Simulation summary

crystal & space group & case & theory & result \\
\hline
trigonal CaGaIrO6 & P-31c & 300 K & r2SCAN & lattice thermal conductivity 4.2 W/(m K); isotopically pure lattice thermal conductivity 4.2 W/(m K); lattice thermal conductivity in 100 nm grains 3.0 W/(m K); lattice thermal diffusivity 1.7 mm²/s; isochoric heat capacity 2.54 MJ/(m³ K); heat capacity weighted anharmonic linewidth percent of frequency 3.2 \\
monoclinic Ca5P8 & C2/m & 300 K & r2SCAN & lattice thermal conductivity 5.0 W/(m K); isotopically pure lattice thermal conductivity 5.1 W/(m K); lattice thermal conductivity in 100 nm grains 3.5 W/(m K); lattice thermal diffusivity 3.1 mm²/s; isochoric heat capacity 1.63 MJ/(m³ K); heat capacity weighted anharmonic linewidth percent of frequency 1.2 \\
monoclinic SbBO3 & P2_1/c & 600 K & r2SCAN+rVV10 & lattice thermal conductivity (a) 1.5 W/(m K); lattice thermal conductivity (b) 1.1 W/(m K); lattice thermal conductivity (c) 1.2 W/(m K) \\
Al2AsP & I-42d & at 300 K & r2SCAN & lattice thermal conductivity 46 W/(m K); isotopically pure lattice thermal conductivity 46 W/(m K); lattice thermal conductivity in 100 nm grains 14 W/(m K); lattice thermal diffusivity 28 mm²/s; isochoric heat capacity 1.63 MJ/(m³ K); heat capacity weighted anharmonic linewidth percent of frequency 0.36 \\
cubic Y3Au3Bi4 & I-43d & 600 K & r2SCAN+rVV10 & lattice thermal conductivity 0.66 W/(m K); isotopically pure lattice thermal conductivity 0.66 W/(m K); lattice thermal conductivity in 100 nm grains 0.52 W/(m K); lattice thermal diffusivity 0.41 mm²/s; isochoric heat capacity 1.62 MJ/(m³ K); heat capacity weighted anharmonic linewidth percent of frequency 4.4 \\
orthorhombic MgAlCrS4 & Imma & 300 K & r2SCAN & lattice thermal conductivity 15 W/(m K); isotopically pure lattice thermal conductivity 15 W/(m K); lattice thermal conductivity in 100 nm grains 7.4 W/(m K); lattice thermal diffusivity 7.7 mm²/s; isochoric heat capacity 1.91 MJ/(m³ K); heat capacity weighted anharmonic linewidth percent of frequency 0.78 \\
triclinic NiIn2Se4 & P1 & 600 K & r2SCAN+rVV10 & lattice thermal conductivity (a) 0.92 W/(m K); lattice thermal conductivity (b) 0.97 W/(m K); lattice thermal conductivity (c) 1.1 W/(m K) \\
Sr2CuO2I2 & I4/mmm & at 300 K & r2SCAN+rVV10 & lattice thermal conductivity 3.4 W/(m K); isotopically pure lattice thermal conductivity 3.4 W/(m K); lattice thermal conductivity in 100 nm grains 2.4 W/(m K); lattice thermal diffusivity 2.0 mm²/s; isochoric heat capacity 1.66 MJ/(m³ K); heat capacity weighted anharmonic linewidth percent of frequency 2.9 \\
GaNbO4 & P2/c & at 600 K & r2SCAN & lattice thermal conductivity 4.0 W/(m K); isotopically pure lattice thermal conductivity 4.0 W/(m K); lattice thermal conductivity in 100 nm grains 3.5 W/(m K); lattice thermal diffusivity 1.1 mm²/s; isochoric heat capacity 3.59 MJ/(m³ K); heat capacity weighted anharmonic linewidth percent of frequency 5.2 \\
Mg2FeNbO6 & R3 & at 600 K & r2SCAN+U & lattice thermal conductivity (a) 3.9 W/(m K); lattice thermal conductivity (b) 3.9 W/(m K); lattice thermal conductivity (c) 3.8 W/(m K) \\
Sr2Ti4O9F2 & C2/m & at 300 K & r2SCAN & lattice thermal conductivity (a) 2.0 W/(m K); lattice thermal conductivity (b) 3.3 W/(m K); lattice thermal conductivity (c) 2.1 W/(m K) \\
cubic RhSbSe & P2_13 & 300 K & r2SCAN & lattice thermal conductivity 16 W/(m K); isotopically pure lattice thermal conductivity 17 W/(m K); lattice thermal conductivity in 100 nm grains 8.5 W/(m K); lattice thermal diffusivity 8.3 mm²/s; isochoric heat capacity 1.94 MJ/(m³ K); heat capacity weighted anharmonic linewidth percent of frequency 0.25 \\
hexagonal Cs2NaFeF6 & - & 300 K & r2SCAN+U & lattice thermal conductivity (a) 1.1 W/(m K); lattice thermal conductivity (b) 1.1 W/(m K); lattice thermal conductivity (c) 1.0 W/(m K) \\
trigonal LaGeSbO6 & P312 & 300 K & r2SCAN & lattice thermal conductivity (a) 10 W/(m K); lattice thermal conductivity (b) 10 W/(m K); lattice thermal conductivity (c) 7.6 W/(m K) \\
trigonal WMoTe2Se2 & P3m1 & 300 K & r2SCAN+rVV10 & lattice thermal conductivity (a) 33 W/(m K); lattice thermal conductivity (b) 33 W/(m K); lattice thermal conductivity (c) 1.6 W/(m K) \\
rhombohedral CoGa2TiO6 & R3 & 300 K & r2SCAN+U & lattice thermal conductivity 7.2 W/(m K); isotopically pure lattice thermal conductivity 7.2 W/(m K); lattice thermal conductivity in 100 nm grains 4.7 W/(m K); lattice thermal diffusivity 2.3 mm²/s; isochoric heat capacity 3.13 MJ/(m³ K); heat capacity weighted anharmonic linewidth percent of frequency 2.7 \\